With HSE06+SOC, we obtain for the interface of In$_{0.125}$Ga$_{0.875}$As$_{0.8125}$P$_{0.1875}$ with In$_{0.3125}$Ga$_{0.6875}$As$_{0.5625}$P$_{0.4375}$, (001) orientation, at the in-plane lattice constant of GaAs an electron barrier from the first layer into the second of 0.00571 eV, a hole barrier from the first layer into the second of 0.0773 eV, a calculated first layer's gap of 1.30 eV and a calculated second layer's gap of 1.39 eV.

Calculations on In0.4375Ga0.5625As0.4375Sb0.5625/In0.125Al0.75Ga0.125As0.1875Sb0.8125 on InAs(001) with HSE06+SOC yield an electron barrier from the first layer into the second of 0.932 eV, a hole barrier from the first layer into the second of 0.189 eV, a calculated first layer's gap of 0.307 eV and a calculated second layer's gap of 1.43 eV.

Calculations on the interface of NaTa$_{0.25}$Sb$_{0.75}$O$_3$ with PbTi$_{0.5}$Ge$_{0.5}$O$_3$, (001) orientation, at the in-plane lattice constant of NdGaO$_3$ with a dielectric-dependent hybrid+SOC (remark: this method failed a lab check: barrier for electrons) yield an electron barrier from the first layer into the second of 0.569 eV.

With a dielectric-dependent hybrid+SOC, we obtain for the interface of PbTiO$_3$ with K$_{0.5}$Na$_{0.5}$SbO$_3$, (001) orientation, at the in-plane lattice constant of Ba$_{0.5}$Pb$_{0.5}$TiO$_3$ (remark: this method failed a lab check: barrier for electrons) an electron barrier from the first layer into the second of -1.93 eV.

With HSE06+SOC, we obtain for the interface of AlGaN (Al content 43.75%) with AlN, (10−10) orientation, at the in-plane lattice constant of AlN an electron barrier from the first layer into the second of 0.779 eV, a calculated first layer's gap of 4.33 eV and a calculated second layer's gap of 5.64 eV.

With HSE06+SOC, we obtain for the interface of Al$_{0.0625}$Ga$_{0.9375}$As$_{0.5625}$Sb$_{0.4375}$ with In$_{0.4375}$Al$_{0.0625}$Ga$_{0.5}$As, (001) orientation, at the in-plane lattice constant of InP an electron barrier from the first layer into the second of -0.364 eV, a hole barrier from the first layer into the second of 0.351 eV, a calculated first layer's gap of 0.764 eV and a calculated second layer's gap of 0.751 eV.

Calculations on the interface of In$_{0.3125}$Ga$_{0.6875}$As$_{0.125}$Sb$_{0.875}$ with AlSb, (001) orientation, at the in-plane lattice constant of GaSb with HSE06+SOC yield an electron barrier from the first layer into the second of 0.688 eV, a hole barrier from the first layer into the second of 0.435 eV, a calculated first layer's gap of 0.333 eV and a calculated second layer's gap of 1.46 eV.

Calculations on the interface of In$_{0.4375}$Ga$_{0.5625}$As$_{0.9375}$Sb$_{0.0625}$ with Al$_{0.625}$Ga$_{0.375}$As$_{0.4375}$Sb$_{0.5625}$, (001) orientation, at the in-plane lattice constant of InP with HSE06+SOC yield an electron barrier from the first layer into the second of 1.07 eV, a hole barrier from the first layer into the second of -0.119 eV, a calculated first layer's gap of 0.539 eV and a calculated second layer's gap of 1.49 eV.

With HSE06+SOC, we obtain for InAs0.4375P0.5625/In0.375Al0.625As0.75P0.25 on InP(001) an electron barrier from the first layer into the second of 0.708 eV, a hole barrier from the first layer into the second of 0.146 eV, a calculated first layer's gap of 0.896 eV and a calculated second layer's gap of 1.75 eV.

With a dielectric-dependent hybrid+SOC, we obtain for β-Al0.25In0.25Ga1.5O3/β-Al1.5In0.25Ga0.25O3 on β-Ga2O3(001) an electron barrier from the first layer into the second of 0.859 eV, a calculated first layer's gap of 5.04 eV and a calculated second layer's gap of 6.21 eV.

Calculations on the interface of NaSbO$_3$ with AgTa$_{0.25}$Nb$_{0.75}$O$_3$, (001) orientation, at the in-plane lattice constant of K$_{0.5}$Na$_{0.5}$NbO$_3$ with a dielectric-dependent hybrid+SOC (remark: this method failed a lab check: barrier for electrons) yield an electron barrier from the first layer into the second of 0.733 eV.

Calculations on the interface of AlGaAs (Al content 6.25%) with InAlP (In content 25%), (001) orientation, at the in-plane lattice constant of GaAs with HSE06+SOC yield an electron barrier from the first layer into the second of -0.116 eV, a hole barrier from the first layer into the second of 0.791 eV, a calculated first layer's gap of 1.37 eV and a calculated second layer's gap of 2.05 eV.

Calculations on the interface of InGaSb (In content 37.5%) with AlSb, (001) orientation, at the in-plane lattice constant of In$_{0.125}$Al$_{0.875}$Sb with HSE06+SOC yield an electron barrier from the first layer into the second of 0.683 eV, a hole barrier from the first layer into the second of 0.497 eV, a calculated first layer's gap of 0.283 eV and a calculated second layer's gap of 1.46 eV.

With HSE06+SOC, we obtain for the interface of GaAsSb (Sb content 68.75%) with AlAs, (001) orientation, at the in-plane lattice constant of In$_{0.25}$Al$_{0.75}$As an electron barrier from the first layer into the second of -0.145 eV, a hole barrier from the first layer into the second of 1.25 eV, a calculated first layer's gap of 0.720 eV and a calculated second layer's gap of 1.82 eV.

Calculations on the interface of InGaAs (In content 50%) with AlAs, (001) orientation, at the in-plane lattice constant of In$_{0.49}$Ga$_{0.51}$As with HSE06+SOC yield an electron barrier from the first layer into the second of 0.571 eV, a hole barrier from the first layer into the second of 0.417 eV, a calculated first layer's gap of 0.683 eV and a calculated second layer's gap of 1.67 eV.

With HSE06+SOC, we obtain for the interface of AlAsP (P content 37.5%) with ZnCdS (Zn content 43.75%), (110) orientation, at the in-plane lattice constant of Ge (remark: this method failed a lab check: barrier for electrons) an electron barrier from the first layer into the second of -0.495 eV.